First-principles data

* 3C-silicon carbide [F-43m], N<sub>i</sub> defect, 3C polytype, charge +2, spin 1/2, about C2v symmetry, nucleus: C with 4 Si at 1.83 to 1.90 Å, 2.72 Å from the atom with the most spin, mean of 4 alike: PBEsol on HSE06 geometries carbon-13 contact hyperfine coupling 7.53 MHz, b(¹³C) (where A∥ = a + 2b) 2.12 MHz, N↑ − N↓ in the atom's Voronoi cell 0.018 electrons